Task: estimate the PBE result for zinc-blende GeC [F-43m].
Answer: energy relative to the Pm structure -344.0 meV/atom